gas-phase reaction Ti(NH2)F3 + NH3 → Ti(NH2)2F2 + HF | ωB97X-D3(BJ) | length of the first reactant's titanium–fluorine bond undergoing reaction 1.76 Å | first-reactant Mayer bond order for the Ti–F bond that undergoes reaction 0.95 | q_Hirshfeld(Ti) in the first reactant 0.76 e | internuclear distance of the reacting H–N bond in the second reactant 1.01 Å | Mayer bond order (MBO) of the reactive H–N bond in the second reactant 1.00
the transition state of the gas-phase protolysis Ti(NH2)3F + NH3 → Ti(NH2)4 + HF, singlet path | ωB97X-D3(BJ) | Ti-F distance (breaking bond) 2.52 Å | MBO(Ti–F) for the breaking bond 0.25 | H-N distance (breaking bond) 1.43 Å | MBO(H–N) for the breaking bond 0.29 | length of the forming Ti–N bond 2.01 Å | MBO(Ti···N) for the bond being formed 0.80